Calculated properties

Formula & Symmetry & Theory & Static dielectric constant κ \\
\hline
ZnBe3Te4 & #121 & r2SCAN & 8.9 \\
PbBrF & P4/nmm & r2SCAN+rVV10 & 40.3 \\
ThSe2 & Amm2 & r2SCAN & 32.0 \\
scandium sesquiselenide & #148 & r2SCAN & 20.5 \\